[r²SCAN+rVV10] Pt3Y8PTe4 (R-3m): formation energy = -1.5 eV/atom
[r²SCAN] Ti4TaCo5 (P4/mmm): electrons per atom (filled shells, Ti 3d) = 2.9, band centre from the Fermi level (filled shells, Ti 3d) = -2.34 eV, electrons per atom (filled shells, Ta 5d) = 4.2, band centre from the Fermi level (filled shells, Ta 5d) = -2.73 eV, electrons per atom (filled shells, Co 3d) = 7.8, band centre from the Fermi level (filled shells, Co 3d) = -2.69 eV
[r²SCAN+U] TaPuBa2O6 (C2/m): largest spin moment within a sphere = 4.34 μB
[r²SCAN] Ni8Co2V (C2/m): field gradient Vzz (V) = -0.53 ×10²¹ V/m², field gradient's asymmetry (V) = 0.72, quadrupole coupling size (V) = 0.661 MHz, highest NQR line (V) = 0.134 MHz, field gradient Vzz (Co) = -2.58 ×10²¹ V/m², field gradient's asymmetry (Co) = 0.72